First-principles data

NbP2Se6 in P1 was studied in r2SCAN+rVV10, where its magnetic moment per atom equals 0.11 Bohr magnetons per atom. Within DFT-r2SCAN, Ba$_{2}$Sb$_{2}$O$_{5}$ in Pnma is found to have a volumetric mass density of 5.28 g/cm3, an energy relative to competing phases of -38 meV per atom and an E$_{coh}$ of 4.87 eV atom⁻¹. MoCs$_{10}$As$_{14}$O$_{3}$SI$_{2}$ in P1 was studied in r2SCAN+rVV10, where its rigidity modulus equals 5 GPa and its E equals 13 GPa. Within scattering in proportion to the density of states in r2SCAN with spin-orbit coupling, Bi$_{2}$Au$_{3}$Cs$_{3}$ in R$\bar{3}$m (temperature: 300, doping: 20) is found to have a Seebeck coefficient at 300 K and an electron concentration of 10²⁰ cm⁻³ with a scattering rate proportional to the density of states of 2 uV/K and a S (p = 10²⁰ cm⁻³, T = 300 K, τ⁻¹ ∝ DOS) of 198 uV/K. Within DFT-r2SCAN, TaScLuLiO$_{6}$ in R3 is found to have an E$_{form}$ of -3.36 eV atom⁻¹. titanium monosilicide in P2$_{1}$3 was studied in DFT-r2SCAN, where its magnetic moment per atom equals 0.00 Bohr magnetons per atom. Ni$_{2}$WB$_{2}$ in C2/m was studied in DFT-PBEsol, where its average volume per atom equals 9.5 A^3/atom. Within SCAN, AlHf$_{3}$N in Cmcm is found to have an average volume per atom of 16.4 A^3/atom. Within DFT-r2SCAN, AlSr$_{2}$S$_{3}$ in C2/m is found to have a magnetic moment per atom of 0.00 Bohr magnetons per atom. MgHfO2(OH)2 in P21/c was studied in r2SCAN+rVV10, where its volumetric mass density equals 6.19 g/cm3, its energy relative to competing phases equals 32 meV per atom and its E$_{coh}$ equals 5.68 eV atom⁻¹. TaGe$_{9}$ in Cmcm was studied in DFT-r2SCAN, where its volumetric mass density equals 6.63 g/cm3, its energy relative to competing phases equals 176 meV per atom, its E$_{coh}$ equals 4.18 eV atom⁻¹ and its density of states at the Fermi level equals 0.22 per eV per atom. Within DFT-r2SCAN, the (01-12) surface of La2Re3O9 in P-3c1 (remark: may be polar) is found to have a surface formation energy of 1.39 J m-2. Within DFT-r2SCAN, bismuth sesquioxide in Cmc2$_{1}$ is found to have a volumetric mass density of 8.12 g/cm3, an energy relative to competing phases of 45 meV per atom and an E$_{coh}$ of 3.83 eV atom⁻¹. Experimentally, Bi2O3 (P21/c) has a cohesive energy of 1735.6 kJ/mol (298 K, standard enthalpy of atomisation). Experimentally, Bi2O3 (α (bismite), P21/c) has a density of 9.371 g/cm³ (X-ray). AgPdFe$_{2}$ in R$\bar{3}$m was studied in DFT-r2SCAN (remark: the magnetic order is undecided), where its magnetic moment per atom equals 1.53 Bohr magnetons per atom. Within DFT-r2SCAN, HfInAuF$_{6}$ in P$\bar{1}$ is found to have an average volume per atom of 14.4 A^3/atom. Within r2SCAN+U, FeNiHTeO$_{6}$ in P2$_{1}$ is found to have an energy of the lowest non-ferromagnetic order relative to the ferromagnetic state of -49 meV per magnetic atom. Pd$_{3}$Ni$_{2}$(01$\bar{1}$1) surface in P$\bar{3}$m1 was studied in DFT-r2SCAN, where its surface formation energy equals 1.54 J m-2. Within r2SCAN+rVV10, GaNbTe3 in P-3 is found to have a volumetric mass density of 6.21 g/cm3, an energy relative to competing phases of 41 meV per atom, an E$_{coh}$ of 3.92 eV atom⁻¹ and a density of states at the Fermi level of 0.42 per eV per atom. Sm$_{2}$La$_{3}$Ca$_{11}$O$_{14}$ in P4mm was studied in r2SCAN0 (remark: 4f moments left out), where its magnetic moment per atom equals 0.03 Bohr magnetons per atom. Within DFT-r2SCAN, Ge5 Mn1 Ni2 Y2 in Ibam is found to have a rigidity modulus of 52 GPa and an E of 132 GPa. Within revTPSS, PtRh$_{3}$Co$_{12}$ in Imm2 is found to have an E$_{form}$ of 0.00 eV atom⁻¹. Co6PtAl in R-3m was studied in DFT-r2SCAN, where its E$_{form}$ equals -0.15 eV atom⁻¹. barium sulphate in F$\bar{4}$3m was studied in DFT-r2SCAN, where its theoretical energy gap equals 5.00 eV. Within DFT-r2SCAN, GaCuFe in P6$_{3}$/mmc is found to have a magnetic moment per atom of 0.00 Bohr magnetons per atom. Ti4Ta7Mn in P4/mmm was studied in DFT-PBEsol, where its magnetic moment per atom equals 0.00 Bohr magnetons per atom. Within DFT-r2SCAN, Mn$_{2}$ReGeC(110) surface in P4/mmm (remark: perhaps lowered by a distortion) is found to have a surface formation energy of 1.35 J m-2. Zr$_{2}$Mn$_{2}$YLi$_{3}$N$_{6}$ in Pc was studied in DFT-r2SCAN, where its maximum on-site magnetic moment equals 4.02 Bohr magnetons, its magnetic polarization J equals 0.00 T and its energy of the lowest non-ferromagnetic order relative to the ferromagnetic state equals -252 meV per magnetic atom. Within r2SCAN+U, Ti$_{2}$GeO$_{5}$ in P4/nmm is found to have a volumetric mass density of 3.26 g/cm3 and an energy relative to competing phases of 195 meV per atom. Within DFT-r2SCAN, Mg$_{2}$ScSi$_{2}$ in P4/mbm is found to have an average volume per atom of 19.5 A^3/atom. ZrKRb$_{2}$SeClF$_{4}$ in P4mm was studied in diffusion Monte Carlo on cohesion (with LDA's fixed nodes, against r2SCAN), where its DMC correction to E$_{coh}$ equals 0.06 eV atom⁻¹. Ta$_{2}$ZrC$_{2}$ in R$\bar{3}$m was studied in DFT-r2SCAN, where its magnetic moment per atom equals 0.00 Bohr magnetons per atom. Within DFT-r2SCAN, MoV$_{3}$C$_{4}$ in P6$_{3}$/mmc is found to have an average volume per atom of 9.4 A^3/atom.